DFT results

We ran HSE06 (partly with r2SCAN force constants) + T-matrix and Boltzmann transport on the Be_Ga defect in beta-Ga2O3 (tetrahedrally coordinated Ga site, charge state -1, free-carrier scattering neglected, defect concentration 1 × 10²⁰ cm⁻³, directionally averaged) (remark: the same calculation in r2SCAN missed its lab check on dopants that give free carriers; the defect's scattering is probably a little low; the change in the bonds probably reaches beyond the atoms calculated) and found that its κ_lat at 300 K with boundary scattering (L = 20 nm) is 5.19 W/m·K, its κ_lat at 300 K with boundary scattering (L = 100 nm) is 8.24 W/m·K and its κ_lat at 300 K with boundary scattering (L = 1000 nm) is 12.4 W/m·K.
We ran DD-PBE0 on the Cl_O defect in a-In-Zn-O (In/Zn = 2/1) (at an O site originally bonded to Zn at 1.87 Å, In at 2.04 Å, Zn at 2.05 Å, Fermi level at the conduction band minimum, against ½Cl2 and ½O2) (remark: a learned potential made the glass; not checked against measurements; one site in one model) and found that its formation energy in charge state +1 is 1.07 eV and its formation energy in charge state -1 is 1.77 eV.